compound & space group & case & functional & remark & result \\
\hline
amorphous ZrO$_{2}$ with one added Mo atom & - & defect charge +4, E$_{F}$ at mid-gap, mean over cells (lowest-energy site in each) & HSE06 on r²SCAN geometries & not checked against measurements; a learned potential made the glass & solution energy relative to a free molybdenum atom -6.57 eV \\
amorphous In-Ga-Zn oxide (In:Ga:Zn = 5:1:6) & - & In atom (bonded to 5 O; 3.47 Å from the defect) at interstitial H (charge -1; as H on metal; nearest metals Zn at 1.6 Å, In at 2.0 Å, In at 3.3 Å, In at 3.3 Å and Zn at 3.4 Å) & DFT-r2SCAN & such values missed their lab check, which had only other elements; a learned potential made the glass; usually not the lowest form at this charge & ¹¹⁵In nuclear quadrupole coupling constant (C_Q) 248 MHz; η (EFG) 0.53 \\
hexagonal La2O3 & P-3m1 & Cu on La's site, net spin 0 μB at charge 0 and 1 μB at charge -1 & DFT-r2SCAN & it has rearranged away from the named sites; such values missed their lab check & lattice relaxation energy in charge state 0, starting from the relaxed structure of charge state -1 1.03 eV; Huang–Rhys factor for lattice relaxation after the charge-state change -1 → 0, evaluated in charge state 0 24; effective phonon energy ħΩ in charge state 0, along the 0/-1 configuration coordinate 38 meV; lattice relaxation energy in charge state -1, starting from the relaxed structure of charge state 0 1.11 eV; Huang–Rhys factor for lattice relaxation after the charge-state change 0 → -1, evaluated in charge state -1 30; effective phonon energy ħΩ in charge state -1, along the 0/-1 configuration coordinate 32 meV \\
β-trisilicon tetranitride & P6$_{3}$/m, No. 176 & $\mathrm{Al_{Si}}$–$\mathrm{Al_{Si}}$ pair, ground-state structure at each charge state q & DD-r²SCAN & not checked against measurements & lowest principal elastic dipole moment at charge 0 (positive sign: defect expands the lattice) -0.1 eV; P$_{2}$ (q = 0), elastic dipole tensor eigenvalue with P$_{1}$ ≤ P$_{2}$ ≤ P$_{3}$ (positive for expansion) 14.2 eV; P$_{1}$ in the 0 charge state (elastic dipole principal values ordered P$_{1}$ ≥ P$_{2}$ ≥ P$_{3}$, positive for dilatation of the crystal) 18.2 eV \\
excess Bi atom dissolved in porous OSG (SiCOH) at two methyl groups per three Si & - & defect charge -1, E$_{F}$ at mid-gap, mean over cells (lowest-energy site in each) & DFT-r2SCAN & not checked against measurements; the glass is a bond-switching model & formation energy in the Bi-rich limit (bulk Bi reference) 4.02 eV; solution energy relative to a free bismuth atom 1.74 eV \\
gallium mononitride (GaN) & - & $\mathrm{F_{N}}$–$\mathrm{Mn_{Ga}}$ pair, ground-state structure at each charge state q & DFT-HSE06 & not checked against measurements & ΔE^f (q = -1, E$_{F}$ = E$_{v}$, hydrostatic, ΔV/V$_{0}$ = -1.5%) 158 meV; ΔE^f (q = -1, E$_{F}$ = E$_{v}$, hydrostatic, ΔV/V$_{0}$ = +1.5%) -165 meV; change in defect formation energy at -2% biaxial strain in the (001) plane for charge state -1, with the Fermi level at the VBM -6 meV; ΔE$_{form}$ (-1% strain, uniaxial stress ∥ [100], q = -1, E$_{F}$ at VBM, most stable orientation) -67 meV; ΔE$_{form}$ (+1% strain, uniaxial stress ∥ [100], q = -1, E$_{F}$ at VBM, most stable orientation) -72 meV \\
amorphous InGaZnO$_{4}$ surface with OH at an areal density of 6.9 nm⁻² & - & O atom (in C4H11O3Si; bonded to C and Si; accepting an H bond from O) of the adsorbed product of the step O-Si(OEt)3* + H2O → O-Si(OH)(OEt)2* + EtOH (earlier: Si(OEt)4 binds at O-H and loses OEt as EtOH), adsorbate coverage of 0.86 per nm² & PBEsol ΔSCF on r²SCAN+rVV10 geometries & its lab check passed, but had no case like this; one small patch, and a learned potential made the glass; the surface is metastable, as it has a lower form; the product may have lower forms & O 1s binding energy (referenced to the vacuum level of the adsorbate-free surface, calibrated to one measured line) 536.82 eV; O 1s BE shift from the substrate signal 2.17 eV \\
the aqueous oxidation of the Si-H bond of SiH(GeH3)2-H (a cluster model of SiGe) by H2O2 with NH3 & - & 3 further explicit waters, etchant at 1 mol/L, its parts already together, multistep oxidation & ωB97M-V/C-PCM//B3LYP-D4 & this method missed its lab check & Gibbs energy of activation at 25 °C taken as the largest increase from the reactants or any preceding minimum 119.0 kJ/mol; log₁₀(k$_{TST}$/s⁻¹) per bond (25 °C, [preassociated etchant] = 1 M) -8.1 \\
CHCH(CH)O adsorbed on Ir(100) & - & - & optB88-vdW//rev-vdW-DF2 & the same calculation in rev-vdW-DF2 missed its lab check & formation energy relative to CH$_{4}$(g), H$_{2}$O(g) and H$_{2}$(g) 3.00 eV \\
bare Rh(111) surface & - & surface Rh atom (bonded to 9 Rh, and to Zn of the adsorbate; level with the adsorbate-free surface's top heavy atom; one of 3 alike) beside the adsorbed product of the step ZnEt* → Zn* + Et* (earlier: ZnEt2 dissociates at its bond to Et), adsorbate coverage of 1.01 per nm² & RPBE ΔSCF on r²SCAN+rVV10 geometries & its lab check passed, but had no case like this; the product may have lower forms & Rh 3d5/2 core-level binding energy relative to E$_{F}$ (calibrated against one experimental peak) 306.76 eV; Rh 3d5/2 BE shift from the substrate signal -0.46 eV \\
Ag & Fm-3m & Fe on Ag's site & RPBE on r²SCAN geometries & not checked against measurements & Fe defect formation energy (reference: elemental bulk Fe) 1.30 eV \\
anatase TiO2 & I41/amd & Cr on Ti's site, charge +2, spin 1, about Cs symmetry, nucleus: Cr with 6 O at 1.62 to 2.06 Å, part of the defect and with the most spin & PBEsol on HSE06 geometries & not checked against measurements; a lower, rearranged state exists; the ground state is unsure; not a gapped ground state in this method & C$_{Q}$(⁵³Cr) -10.3 MHz \\